Calculated properties

[rev-vdW-DF2] cyclo[C(CH2CH3)(SiH2)CHCHCHCH]* on Si-terminated CoSi2(111): longest Si-H bond length within the adsorbate = 1.51 Å